{"compound": "AgTl2GaF6", "space_group": "P-3m1, trigonal", "method": "r2SCAN", "mean electron mass [m_e]": 0.69}
{"compound": "Fe2Ga3", "space_group": "P-3m1, trigonal", "method": "PET-OMat-S (machine-learned potential)", "remark": "without LO-TO splitting", "top optical phonon [cm-1]": 287}
{"compound": "LuScS2BrCl", "space_group": "Pmm2, orthorhombic", "method": "vdW-DF", "remark": "without LO-TO splitting", "top optical phonon [cm-1]": 320}
{"compound": "BaZrAs2O8", "space_group": "P-3, trigonal", "method": "MACE-MPA-0+D3(BJ) (machine-learned potential)", "bulk modulus [GPa]": 36}